Computed values

transition-state theory on r2SCAN+rVV10 predicts that the etch step (*O)SiF3 + F(g) → *O• + SiF4(g) (F• breaking the last Si-O back bond, from the Si side; once the site has reacted with 2 HF) on α-cristobalite SiO₂(101) with an F coverage of 4.9 nm⁻² (1.63 nm² surface cell) (remark: this method missed its lab check on barriers; a barrierless path may exist; semilocal DFT tends to lower or remove radicals' barriers) has a log10 of the rate of passing over the activation barrier in s⁻¹ per available site, gas reactant at 1 Torr, 25 °C of 3.4, a log10 of the rate of passing over the activation barrier in s⁻¹ per available site, gas reactant at 1 Torr, 250 °C of 3.7, a log10 of the rate of passing over the activation barrier in s⁻¹ per available site, gas reactant at 1 Torr, 600 °C of 3.9, a log10 k (k in s⁻¹) at 25 °C, starting from the adsorbed state of 8.1 and a log10 k (k in s⁻¹) at 250 °C, starting from the adsorbed state of 10.0.
B3LYP-D4/C-PCM predicts that the first reaction intermediate for OH⁻(aq) cleaving the Si-Si bond of Si(SiH₃)₂(OH)-SiH₃ (a silicon cluster model) (2 further explicit waters, etchant at 1 mol/L, associative path; at this point: adduct) has a d(Si–Si) for the bond to the leaving group of 2.826 Å.
ωB97M-V with measured sublimation enthalpies gives the reaction Pt(CH3)3Cp(g) + 8 (CH3)2NNH2(g) → Pt(s) + 8 CH3NCH2(g) + 8 HCN(g) + 15 H2(g) (remark: this method missed its lab check) a ΔH_298K for the reaction of 9.67 eV.
HSE06 gives V_{O}-Al_{Si} in ZrSiO₄ (I4₁/amd, #141) (charge 0, spin 1/2, about Cs symmetry, nucleus: O with 1 Al at 1.71 Å and 2 Zr at 2.12 to 2.14 Å, 1.71 Å from the atom with the most spin) a smallest-magnitude principal value of the ¹⁷O hyperfine tensor of -22.4 MHz, a ¹⁷O principal hyperfine coupling constant (middle by magnitude) of -22.7 MHz, a largest-magnitude principal value of the ¹⁷O hyperfine tensor of -46.8 MHz and a core-polarisation term of the isotropic ¹⁷O HFCC of 5.68 MHz.
one-shot HSE06 on r2SCAN+rVV10 orbitals and geometries gives a vacuum-separated HfO₂ (011) slab containing 12 cation planes and constructed from the non-centrosymmetric orthorhombic structure (space group Pca2_1) (polar axis [001], positive face: F⁻ added, negative face: O → F, 1 each per 37 Å²) (remark: not checked against measurements; the bare film is only metastable) a reaction energy ΔE_r of the bare film with HF, releasing H₂O, per pair of charges placed on the faces (negative if exothermic) of -4.444 eV and a change in ionization potential relative to the bare film (from the bulk VBM, averaged over both surfaces) of 1.25 eV.
HSE06 on r2SCAN geometries gives an O atom (bonded to 4 In; 3.78 Å from the defect) at interstitial H (charge +1; as a hydroxyl; nearest metals Ga at 2.3 Å, In at 2.7 Å, In at 2.7 Å, In at 2.9 Å and In at 2.9 Å) in amorphous phase of In-Ga-Zn-O with 3:1:2 cation stoichiometry (remark: such values missed their lab check; a learned potential made the glass; includes a lasting rearrangement of the glass) a nuclear quadrupole coupling constant C_Q of ¹⁷O of 2.80 MHz.
r2SCAN predicts that an O atom (bonded to 1 Ga and 3 Zn; 3.41 Å from the defect) at an O vacancy (charge +2; the missing O was bonded to 3 Zn; nearest metals Zn at 2.1 Å, Zn at 2.7 Å, Zn at 2.7 Å, Ga at 3.2 Å and Zn at 3.3 Å) in amorphous gallium zinc oxide with an atomic Ga:Zn ratio of 1:2 (remark: not checked against measurements; a learned potential made the glass; includes a lasting rearrangement of the glass; without the cell's charged background, about 0.2 eV higher per unit of positive charge; with the core hole its sign may differ) has an O 1s binding energy shift in the initial-state approximation, relative to the O mean in the pristine film of 0.17 eV and a ΔE_B(O 1s, initial state) with respect to the same site in the defect-free cell of -0.13 eV.
RPBE at r2SCAN's lattice gives Cᵢ-Cᵢ in 4H-SiC (4H polytype, charge +1, Cs symmetry, local vibrational mode: the highest of 4, shared by the defect's C and C) a mode frequency (harmonic) of 1650 cm⁻¹.
LAK on r2SCAN+rVV10 geometries predicts that 2H-WS2 (P63/mmc) with Te on 1% of the S sites (3.7×10²⁰ cm⁻³) (bulk layered crystal, periodic array of neutral dopants, at the undoped r2SCAN+rVV10 lattice, no spin-orbit coupling) (remark: not checked against measurements) has a host-band free-carrier count per dopant of 0.00.
rev-vdW-DF2 predicts that the reaction Hhfac* → hfac* + H* on Al/Cu-terminated θ-CuAl2(101) (Hhfac: hexafluoroacetylacetone (enol), hfac: hexafluoroacetylacetonate) (remark: this method missed its lab check; the surface itself rearranges) has a reaction barrier measured from the adsorbed reactant of 0.71 eV and an apparent activation barrier, referenced to the gas-phase reactant of -1.15 eV.
DD-RSH-CAM predicts that a Rh_{Be} center in wurtzite BeO has a PL FWHM (300 K, hole capture, initial charge -1) of 0.82 eV.
r2SCAN + T-matrix and Boltzmann transport gives interstitial Mn in zinc-blende GaAs (F-43m) (charge +2, 5 unpaired electrons, no free-carrier scattering) (remark: this method missed its lab check on dopants that give free carriers; the defect's scattering is probably a little low; leaves out scattering by the defect's spin or reorientation) a critical defect density n_c for a 10% loss of lattice thermal conductivity (LTC) at 300 K of 2.2e+19 cm^-3 and a critical defect density n_c for a 50% loss of lattice thermal conductivity (LTC) at 300 K of 3.3e+20 cm^-3.
DD-PBE0 on HSE06 geometries predicts that N_{C}-Al_{C} in C (Fd-3m, #227) (charge +1, spin 1/2, about Cs symmetry, nucleus: N with 3 C at 1.50 to 1.51 Å and 1 Al at 1.76 Å, part of the defect, 2.9 Å from the atom with the most spin) (remark: probably depends on the cell's size) has a ¹⁴N Fermi contact hyperfine constant of -0.94 MHz, a nitrogen-14 anisotropic hyperfine parameter (A∥ − a)/2 of 0.29 MHz, a C_Q(¹⁴N) of -5.35 MHz and a spin density integrated over the atom's Voronoi cell of 0.003 electrons.
r2SCAN ΔSCF predicts that an added O atom (bonded to 1 Al at 1.82 Å and 2 Hf at 2.00 to 2.13 Å; 1.8 Å into the amorphous HfO2 from the electrode's outer plane) at interstitial O (1.8 Å into the amorphous HfO2 from the electrode's outer plane) in a stack of non-crystalline HfO₂ confined between the (001) faces of two Ti₃AlC electrodes (remark: atoms' shifts narrowly missed their lab check; one small model of the interface; the stack's own moments are left out; the oxide's binding energies are probably too high) has an O 1s BE (vs. E_F, calibrated to one measured line) of 531.02 eV.
RPBE//rev-vdW-DF2 predicts that the reaction Ru(acac)2(CO)2* + H* → Ru(acac)(CO)2* + Hacac* on Al/Ru-terminated RuAl(110) (Hacac: acetylacetone (enol), acac: acetylacetonate) (remark: this method puts whole depositions too far uphill) has a reaction energy with each species adsorbed separately of -0.65 eV.
HSE06 on r2SCAN geometries predicts that a Ga atom (bonded to 5 O; to 4 O without the defect; 2.69 Å from the defect) at an O vacancy holding one H (charge +1; as H on metal; the missing O was bonded to 3 Ga; nearest metals Ga at 1.9 Å, Ga at 2.3 Å, Ga at 2.7 Å, Ga at 2.9 Å and Ga at 2.9 Å) in amorphous indium gallium oxide with an atomic In:Ga ratio of 1:2 (remark: such values missed their lab check; a learned potential made the glass) has a C_Q (e²qQ/h) of ⁷¹Ga of 21.0 MHz.